First-principles data

Calculations on the reaction La-O + H2 → La-H + H-O of one molecule with one La-O bond in amorphous La₂O₃ network (at one 2.86 Å bond picked as typical, with the attacked La bonded to 8 O, and the leaving O to 4 La at angles of 92°, 93° and 159° to the bond, in the product) with r2SCAN+rVV10 (remark: a learned potential made the glass; other bonds change too; the molecule falls apart with no barrier) yield a Bader charge of the attacked La of 2.04 e, a Bader charge of the leaving O of -1.39 e, a Bader charge of the molecule's attacking H of -0.61 e and a Bader charge of the transferred H of 0.59 e.